Compound, Symmetry, System, Method, Remark, Result
Al-for-Ti substitution in amorphous Ti₄₂Si₈N₅₀, -, site-averaged, r2SCAN, a learned potential made the glass, Bader charge of Al 2.43 e; Bader volume of Al 4.3 Å³; magnetic moment of Al 0.0 μB; distance from Al to its nearest atom 1.87 Å
distorted-rutile NbO₂, I4₁/a, Ar interstitial, HSE06, this charge state isn't settled, "distance from the Ar atom to its nearest neighbour, O (charge +2) 2.34 Å; distance from the Ar atom to its nearest neighbour, O (charge -2) 2.36 Å"
amorphous SiO₂ with one OH group per six Si atoms (Si₃₆O₇₅H₆ model), -, one Ar atom, rev-vdW-DF2 on r2SCAN+rVV10 geometries, not checked against measurements; the glass is a bond-switching model, "solution energy at the lowest site (from the free gas, negative if bound, median over 5 cells) -0.24 eV"
hydrogenated amorphous silicon carbonitride (SiCN:H) with 21% H (modelled as Si46N32C26H28), -, "reaction Si-N + HF → Si-F + H-N of one molecule with one Si-N bond, mean over 2 typical bonds", r2SCAN+rVV10, "barely checked against measurements; the glass is a bond-switching model; this glass's gap and easiest reactions may be those of defects; probably about 0.2 eV too low, to judge by coupled cluster on molecules; many such bonds gave no path; at some sites the attacked bond doesn't fully break; at some sites a higher saddle may lie on the way", transition-state energy (relative to the free gas and the empty glass) 0.91 eV; activation barrier (from the molecule's lowest state beside the bond) 1.49 eV
bixbyite Sc₂O₃, -, "oxygen divacancy (v_O–v_O), lowest-energy configuration for each charge state", HSE06, the supercell may bias an open shell's anisotropy; not checked against measurements, transition level above the valence band top at a hydrostatic volume change of -1.5% (0/-1) 5.296 eV; transition level above the valence band top at a hydrostatic volume change of +1.5% (0/-1) 5.244 eV; transition level above the valence band top at -2% biaxial strain in the (001) plane in the most favourable orientation (0/-1) 5.229 eV; transition level above the valence band top at +2% biaxial strain in the (001) plane in the most favourable orientation (0/-1) 5.117 eV; transition level above the valence band top at -1% strain under uniaxial stress along [110] in the most favourable orientation (0/-1) 5.252 eV; transition level above the valence band top at +1% strain under uniaxial stress along [110] in the most favourable orientation (0/-1) 5.234 eV
Mo on W's site in amorphous W4N, -, mean over sites, PBEsol on r2SCAN geometries, not checked against measurements; a learned potential made the glass; some hops differ from the host atom's; sites were chosen for an easy hop of the host's atom, binding energy to a neighbouring W vacancy (positive if they attract) 0.03 eV; activation energy of the vacancy hop relative to W's own (barrier difference less binding) -0.14 eV
Al(CH3)2I adsorbed on Mo(321), -, -, rev-vdW-DF2, "some starts fell apart, so it may be short-lived", zero-point energy change on adsorption -0.02 eV; net Bader charge on the adsorbate -0.25 e; work function change on adsorption (one adsorbate per 1.11 nm²) -0.27 eV; highest harmonic wavenumber of the adsorbate 3008 cm-1
amorphous SiO2 with 4.1 OH per nm², -, "band of the O-H stretch of hydrogen-bonded OH bonded to Si (the 3rd highest in wavenumber of 3 such; one mode per cell) at the reacting site before the step O-H* + HfCl4 → O-HfCl3* + HCl, 1.5 nm² cell", r2SCAN+rVV10, "such values missed their lab check in r2SCAN+rVV10; one small patch, and a learned potential made the glass; rough for a hydrogen-bonded group", anharmonic wavenumber (Morse estimate) 3276 cm-1